crystal; symmetry; system; method; result
orthorhombic MgRu2P; Cmcm; -; DFT-r2SCAN; "modulus of rigidity (G) 89.5 GPa; modulus of elasticity 226 GPa; Poisson's ratio (μ) 0.27; mass density 7.48 g/cm3; bulk modulus of elasticity 156 GPa; universal anisotropy index A^U 0.40"
C9H9NO2; P-1; -; r2SCAN+rVV10; "second-order elastic constant C24 0.0 GPa; second-order elastic constant C25 0.4 GPa; second-order elastic constant C26 -8.1 GPa; second-order elastic constant C34 6.6 GPa; second-order elastic constant C35 -5.5 GPa; second-order elastic constant C36 -2.6 GPa"
monoclinic FePuF5; C2/c; -; r2SCAN+U; "conduction-band density-of-states effective mass 35 m_e; effective density of states in the conduction band at 300 K 5.1e+21 cm^-3; E(next same-spin CB) − E(lowest CB) 0.00 eV; hole DOS effective mass 49 m_e; effective density of states in the valence band at 300 K 8.5e+21 cm^-3; splitting between the top valence band and the next same-spin band 0.00 eV"
BaBSe3; C2/m; -; r2SCAN+rVV10; "absorption cross section per unit volume of a small sphere in water from 400 to 700 nm 17 μm²/μm³; absorption cross section per unit volume of a small sphere in water from 700 to 1350 nm 1.9 μm²/μm³"
orthorhombic Ca3OsN3; Cmcm; -; DFT-r2SCAN; net magnetic moment μ 0.00 Bohr magnetons per atom
triclinic ZnSnP2O7; P-1; -; r2SCAN shifted to the HSE06 gap; "E_onset (direct absorption, α = 1/μm) 4.56 eV; theoretical absorption threshold measured from the band-gap energy 0.09 eV; E_onset (direct absorption, α = 10/μm) 4.69 eV; direct absorption coefficient at 589 nm 0.00 per μm; ideal solar cell efficiency η (thickness L = 0.5 μm, direct absorption) 0.0 %"
tetragonal Hf4NbN5; I4/m; -; DFT-r2SCAN; "intraband plasma frequency 6.57 eV; root mean square (RMS) electron velocity on the Fermi surface 9.24 ×10⁵ m/s; ρ·λ 10.8 ×10⁻¹⁶ Ω m²; plasma frequency along the direction where it is lowest 4.79 eV; largest principal plasma frequency 9.15 eV; ρ0λ along the best axis 5.71 ×10⁻¹⁶ Ω m²"
hexagonal K3Sb7O9S3; P63; -; r2SCAN shifted to the HSE06 gap; "ordinary index no at 589 nm (E ⊥ c) 2.39; refractive index along the c axis at 589 nm 2.35"
tetragonal Tl9GdSe6; I4/m; -; r2SCAN+rVV10; magnetic moment at the Gd site 6.99 Bohr magnetons
Ni2GeSi; P21/m; -; DFT-r2SCAN; "shortest Ni–Si bond length 2.26 angstrom; shortest Ni–Ge bond length 2.33 angstrom"
monoclinic SnIrTe; P21/c; Mössbauer hyperfine parameters of 119Sn; DFT-r2SCAN; "δ(Sn) relative to CaSnO3 or SnO2 2.02 mm/s; Sn Mössbauer ΔEQ 2.58 mm/s; Sn-site Vzz -30.7 ×10²¹ V/m²; η of the EFG at Sn 0.28"
tetragonal YCo4Sn2Ge4; I-42m; -; DFT-r2SCAN; worst-axis resistivity scaling figure of merit ρ0 × λ 41.2 ×10⁻¹⁶ Ω m²
FrSmO2; R-3m; -; DFT-r2SCAN; "conduction-band density-of-states effective mass 1.1 m_e; effective density of states in the conduction band at 300 K 2.9e+19 cm^-3; gap to the next-higher conduction band 2.57 eV; effective mass (holes) 1.6 m_e; hole DOS effective mass 1.8 m_e; effective density of states in the valence band at 300 K 6.2e+19 cm^-3"
W3Ru3Pt2; Pmmm; -; DFT-r2SCAN; "W 5d PDOS at EF (states/eV/W atom) 0.61; Ru 4d PDOS at EF (states/eV/Ru atom) 0.68; Pt 5d PDOS at EF (states/eV/Pt atom) 0.26"
tetragonal TiPd4Al5; P4/mmm; -; DFT-r2SCAN; "imaginary part of the interband dielectric function at 0.5 eV 95; imaginary part of the interband dielectric function at 0.75 eV 55; imaginary part of the interband dielectric function at 1 eV 28; imaginary part of the interband dielectric function at 1.25 eV 19; imaginary part of the interband dielectric function at 1.5 eV 17; imaginary part of the interband dielectric function at 2 eV 12"
trigonal NaPtTeO6; P-31c; -; DFT-HSE06; theoretical E_gap 0.62 eV
Nb6MnGa2; P-62m; -; DFT-r2SCAN; "real part of the dielectric function at 633 nm 0.25; optical dielectric constant (imaginary part, 633 nm) 25"
orthorhombic Ti3Ru4Ga; Pmmm; -; DFT-r2SCAN; "second-order elastic constant C11 419 GPa; second-order elastic constant C12 142 GPa; second-order elastic constant C13 136 GPa; second-order elastic constant C22 359 GPa; second-order elastic constant C23 189 GPa; second-order elastic constant C33 364 GPa"
RaPtH6; R-3m; -; DFT-HSE06; "theoretical minimum direct energy gap 4.26 eV; theoretical Eg^SOC 3.99 eV; theoretical smallest same-k valence-to-conduction gap with SOC 4.16 eV"
monoclinic CsVF4; P2/c; -; r2SCAN+U; net magnetic moment μ 0.00 Bohr magnetons per atom
triclinic CuMoC2O4NH5; P-1; -; r2SCAN shifted to the HSE06 gap; "n∞ 1.82; ε∞ 3.31; n at 589 nm 1.87; Δn (long-wavelength limit) 0.126; birefringence at 589 nm 0.161; Abbe number (νd) 22"
triclinic C10H15ClCuN2O2S; P-1; -; DFT-HSE06; theoretical E_gap 3.21 eV
rhombohedral Tl2ScInBr6; R-3; -; r2SCAN+rVV10; "Tl-site Vzz 4.01 ×10²¹ V/m²; η of the EFG at Tl 0.00; Sc-site Vzz 0.23 ×10²¹ V/m²; η of the EFG at Sc 0.00; Sc quadrupolar coupling magnitude 1.21 MHz; highest ν_NQR(Sc) 0.260 MHz"
trigonal TbYGeBr2; P3m1; -; r2SCAN+rVV10; "conduction-band density-of-states effective mass 1.1 m_e; effective density of states in the conduction band at 300 K 2.8e+19 cm^-3; gap to the next-higher conduction band 2.43 eV; effective mass (holes) 1.1 m_e; hole DOS effective mass 2.4 m_e; effective density of states in the valence band at 300 K 9.4e+19 cm^-3"